First-principles data

Calculations on VGa (P21/m) with DFT (PBEsol) yield an electronic density of states near the Fermi level (within about 0.4 eV) of 0.627 states/eV per atom.
Calculations on Al2AsSbO8 (Cmmm) with DFT (PBEsol) yield an electron effective mass of 0.28 m_e.
Calculations on InAl4PAs4 (R3m) (-0.75% uniaxial strain along [0001]) with GFN1-xTB (tight binding) yield an atomic volume of 22 Å3/atom.
Calculations on ordered Hg0.5Zn0.5S (R3m) with DFT (PBEsol) (remark: doubtful) yield a κ_L,c(300 K) of 1.781 W/m·K.
With rSCAN, we obtain for Al4Se3SCl4 (P3m1) (remark: doubtful: it includes the strain energy of another functional's geometry) an energy relative to the composition-weighted average of AlSCl and AlSeCl in their P3m1 forms of 1.928 meV/atom.
With PET-OMAD-S (machine-learned potential), we obtain for Ca2GeSe3 (P-3m1) an elastic constant C44 of 45.32 GPa, a Hill-averaged Poisson ratio of 0.236, a polycrystalline P-wave velocity of 4.664 km/s, a S-wave velocity of the polycrystalline material of 2.743 km/s and an elastic Debye temperature θ_D of 312.6 K.
With PBEsol+SOC, we obtain for Mg5TiAl2 (C222) (remark: doubtful: it includes the strain energy of another functional's geometry) an energy relative to the composition-weighted average of Ti3Al and Mg3Al in their I4/mmm forms of 72.17 meV/atom.
With DFT (PBEsol), we obtain for K2CaI3Br (Cm) (remark: doubtful) an electron effective mass of 0.72 m_e.
Calculations on Cs3NbO2S2 (Imm2) with DFT (PBEsol) yield an electron effective mass of 0.61 m_e.
With DFT (PBEsol), we obtain for CuAgCdSiSe2Te2 (P1) (remark: doubtful: the gap is so narrow that the bands may be inverted) a hole eff. mass (directional harmonic avg.) of 0.144 m_e.
With r²SCAN+D3(BJ), we obtain for Sc2Se3 (R-3m) an atomic volume of 24 Å3/atom.
Calculations on BaAuGa2Si (I4mm) with MS2 yield an electronic density of states near the Fermi level (within about 0.2 eV) of 0.406 states/eV per atom.
Calculations on SrLuSb (I4/mmm) with hybrid DFT (HSE06) yield an atomic volume of 32 Å3/atom.
With DFT (PBEsol), we obtain for Rb2AuCuS2 (C2/m) (remark: without LO-TO splitting) an ω_max(Γ) of 404 cm-1.
With MACE-MPA-0 (machine-learned potential), we obtain for Sr2Bi2O2S3 (C2/m) (remark: without LO-TO splitting) an ω_max(Γ) of 577 cm-1.
With DFT (r2SCAN), we obtain for HgGa2Se2Te2 (C2) (remark: doubtful) an electron effective mass of 0.19 m_e.
Calculations on BiNO2F6 (Cmmm) with r²SCAN+D3(BJ) (remark: doubtful) yield a hole eff. mass (directional harmonic avg.) of 4.066 m_e.
With MACE-MPA-0 (machine-learned potential), we obtain for Sc3Ir3Rh3AlGa2 (Imm2) a K_0 of 190 GPa.
Calculations on NbF4 (I4/mmm) (+1% strain applied along the [100] axis) with r²SCAN+rVV10 yield a lowest Γ-point phonon frequency excluding acoustic modes (imaginary reported as negative) of 68.10 cm-1.
With DFT (LDA), we obtain for ordered GaP0.6As0.4 (Imm2) an electron effective mass of 0.07 m_e.
With r²SCAN+D3(BJ), we obtain for Ga2AlP2As (P3m1) (ε_biax = +3.6% in the (0001) plane, all other strains zero) a total energy per atom referenced to zero strain of 33.81 meV/atom and a mean biaxial stress (tension positive) of 6.612 GPa.
With PET-MAD-S 1.6 (machine-learned potential), we obtain for SrCaF2 (R-3m) a formation energy of -3.1 eV per atom.
Calculations on PbZn4S4Te (R3m) with DFT (r2SCAN) (remark: doubtful: the gap is so narrow that the bands may be inverted) yield a hole eff. mass (directional harmonic avg.) of 0.349 m_e.
With MS2, we obtain for BaAuMg2Si (I4mm) (at the lattice parameters of BaAuIn2Si) an electronic density of states near the Fermi level (within about 0.2 eV) of 0.397 states/eV per atom.
Calculations on ordered Ga0.5Al0.5P0.375As0.625 (Cm) with hybrid DFT (HSE06) yield a theoretical VBM–CBM gap of 2.0 eV.
With N12, we obtain for MgLaAgAu (R3m) an electronic density of states near the Fermi level (within about 0.2 eV) of 0.758 states/eV per atom and a mean Fermi velocity ⟨v_F⟩ of 4.645 10⁵ m/s.
With hybrid DFT (HSE06), we obtain for ordered PbS0.25Se0.75 (P4/mmm) (remark: without LO-TO splitting) an ω_max(Γ) of 176 cm-1.
With rVV10, we obtain for SnPb3F4Br4 (Cm) (-0.8% strain applied along the [010] axis) a total energy per atom referenced to zero strain of 0.284 meV/atom and a uniaxial stress (tension positive) of -0.438 GPa.
Calculations on ordered Cs0.5Rb0.5LiSe (P4mm) with DFT (LDA) yield a formation energy of -1.3 eV per atom.
Calculations on CdCo2P2 (I4/mmm) ((100)-plane biaxial strain: +0.75%) with hybrid DFT (HSE06) yield a theoretical VBM–CBM gap of 0.0 eV.
Calculations on Pt2AgIn (P4/mmm) with hybrid DFT (HSE06) yield a formation energy of -0.4 eV per atom.
With HSE12s, we obtain for Pd2AuIn3 (P-3m1) an atomic volume of 18 Å3/atom.